DFT results

| formula | system | functional | remark | log10 of the forward rate constant from the adsorbed state (s⁻¹) at 250 °C |
|---|---|---|---|---|
| amorphous Ta2O5 with 4.7 OH per nm² | reaction O-H* + HfCl4 → O-HfCl3* + HCl at a full inhibitor layer of butylphosphonic acid (bound by BuPO3H2 + OH* → PC4H10O3* + H2O; 4.7 per nm²), less one molecule per cell,, 1.27 nm² cell, gas at 10 Pa | transition-state theory on HSE06-D3(BJ)//r²SCAN+rVV10 | not checked against measurements; an unconfirmed saddle; one patch of a glass that a learned potential made; the reference layer relaxed to a lower form; the slab has a lower form; with estimated vibrations | -7.5 |